- tetragonal Pt8Cu2ZnHg (I4/mmm): PBEsol B0 233 GPa
- orthorhombic Cd2PbS2Te (Imm2): PBEsol (remark: doubtful: it relaxed to a cell whose proportions differ from the given one's by over 8%) B0 29 GPa